Simulation summary

Within PBEsol, CoRu (Pmm2) is found to have an E_form of 0.1 eV atom⁻¹. Within r2SCAN, CN5V7W (Amm2, #38) (remark: doubtful: it includes the strain energy of another functional's geometry) is found to have an E_form of -0.9 eV atom⁻¹.